Computed values

Within rev-vdW-DF2 with HSE06 band edges, a K$_{\mathrm{Si}}$ center in Si (silicon) (with the pure elements as reservoirs) (remark: not converged with the cell's size; not checked against measurements) is found to have a formation energy with Fermi level in mid gap of 4.25 eV and a most stable charge with Fermi level in mid gap of 0.00 e.
An As$_{\mathrm{Pb}}$ center in tetragonal lead titanate (with the pure elements as reservoirs) was studied in r²SCAN with HSE06 band edges (remark: not checked against measurements), where its formation energy with Fermi level in mid gap equals 1.04 eV and its most stable charge with Fermi level in mid gap equals 1 e.